Q: What does r2SCAN meta-GGA give for hexagonal Ag3Pd3Sc2 (P63/mmc)?
A: The resistivity × MFP, worst axis is 27.7 ×10⁻¹⁶ Ω m².

Q: What does r2SCAN meta-GGA give for orthorhombic SnRh6Sc5 (Cmmm)?
A: The dip position in the reflection spectrum is 440 nm and the reflectance at the dip minimum is 31 %.

Q: What does r2SCAN meta-GGA give for monoclinic MoVGe4 (C2/m)?
A: The G is 130 GPa, the E is 302 GPa, the Poisson ratio (ν) is 0.16, the volumetric mass density is 8.17 g/cm^3, the bulk modulus −V(∂P/∂V) is 149 GPa and the universal elastic anisotropy (AU) is 0.43.

Task: estimate the r2SCAN meta-GGA result for monoclinic CH6MnN10 (P21/c).
Answer: Néel transition temperature 190 K, molecular-field ordering temperature 266 K, Curie–Weiss temperature -272 K, total magnon bandwidth W_mag 28 meV, highest magnon speed 17 km s⁻¹ and min. magnon speed 12 km s⁻¹

Task: estimate the r2SCAN meta-GGA result for trigonal Ga2Cu2LaCa (P-3m1).
Answer: nearest-neighbour Cu–Ga distance 2.48 Å, nearest-neighbour Ca–Cu distance 3.15 Å and nearest-neighbour La–Ga distance 3.23 Å

Task: estimate the r2SCAN meta-GGA result for triclinic Pt7Ni4 (P-1).
Answer: 44 component of the elastic stiffness tensor in Voigt notation 92.9 GPa, 55 component of the elastic stiffness tensor in Voigt notation 77.5 GPa, 66 component of the elastic stiffness tensor in Voigt notation 93.3 GPa, 14 component of the elastic stiffness tensor in Voigt notation 9.0 GPa, 15 component of the elastic stiffness tensor in Voigt notation -21.9 GPa and 16 component of the elastic stiffness tensor in Voigt notation 6.3 GPa

Q: What does r2SCAN meta-GGA give for tetragonal InIr4Ca2Ge3 (P-4m2)?
A: The density of states at the Fermi energy including spin-orbit interaction is 0.41 per eV per atom.

Task: estimate the r2SCAN+rVV10 result for hexagonal Nb2Se3S (P-6m2).
Answer: mean Nb Bader volume 13.6 Å3, mean Se Bader volume 26.5 Å3 and mean S Bader volume 24.6 Å3

Task: estimate the r2SCAN+U result for CsMgUBr6 (P-31c).
Answer: main component Vzz of the EFG tensor at Cs -4.03 ×10²¹ V/m², electric field gradient asymmetry η at the cesium nucleus 0.00, absolute value of the nuclear quadrupole coupling constant of cesium 0.334 MHz, Cs NQR frequency ν_NQR (highest line) 0.072 MHz, main component Vzz of the EFG tensor at Mg -0.153 ×10²¹ V/m² and electric field gradient asymmetry η at the magnesium nucleus 0.00

Task: estimate the r2SCAN meta-GGA result for orthorhombic Sn3CaBa (Cmce).
Answer: Sn–Sn nearest-neighbor distance 2.90 Å, nearest-neighbour Ca–Sn distance 3.18 Å and nearest-neighbour Ba–Sn distance 3.54 Å

Q: What does r2SCAN meta-GGA give for Sc4MgCu5 (P4/mmm)?
A: The ε″ (interband, 0.5 eV) is 76, the ε″ (interband, 0.75 eV) is 30, the ε″ (interband, 1 eV) is 17, the ε″ (interband, 1.25 eV) is 11, the ε″ (interband, 1.5 eV) is 9.6 and the ε″ (interband, 2 eV) is 8.8.

Q: What does r2SCAN meta-GGA give for Ti2Ir3Ga2 (R-3m)?
A: The ħω_p (intraband, unscreened) is 3.62 eV, the lowest bare plasma energy over all polarisations is 3.31 eV, the energy of the lowest plasmon mode is 14.31 eV, the absorptance averaged over the solar spectrum in the opaque limit is 51 %, the visible transmittance T_vis at a film thickness of 10 nm is 24 % and the spectral width of the hyperbolic regime is 0.00 eV.